DFT results

Compound	Space group	Theory	Remark	Formation energy [eV/atom]
NiGe4	P3121, #152	r2SCAN meta-GGA	-	0.10
Mn2S3	R-3c, #167	HSE06 hybrid DFT	doubtful: it includes the strain energy of another functional's geometry	-0.40
Mn2CuC	R-3m, #166	PET-OMat-S (machine-learned potential)	-	0.02
Mg2ZnTe3	Immm, #71	HSE06 hybrid DFT	doubtful: it includes the strain energy of another functional's geometry	-0.72
ordered Hf3.5Ti0.5CN	Pmm2, #25	DFT (PBEsol)	-	-1.04
Sc3AuO6	P-1, #2	RPA@r2SCAN	doubtful: it includes the strain energy of another functional's geometry	-2.90
ZrAgSn	P-62m, #189	PET-MAD-S 1.6 (machine-learned potential)	-	-0.22
Cu2Sc3AlO8	R-3m	r2SCAN meta-GGA	-	-2.74
PbSrAsSbO6	F-43m, #216	MACE-MPA-0 (machine-learned potential)	-	-1.65
Mg2GeO4	P-3m1, #164	DFT (PBEsol)	-	-2.39
ordered CrSeCl0.5I0.5	Pmm2, #25	rev-vdW-DF2	-	-0.68
LuScCu2Si2	P-6m2, #187	DFT (PBEsol)	-	-0.67
WPo3Se8	R-3m, #166	HSE06 hybrid DFT	doubtful: it includes the strain energy of another functional's geometry	-0.07
HfIrSi	Pnma, #62	rSCAN	doubtful: it includes the strain energy of another functional's geometry	-1.18
VFeIr2	Pmmm, #47	DFT (PBEsol)	-	-0.31
HgBe2Te3	Imm2, #44	DFT (PBEsol)	-	-0.25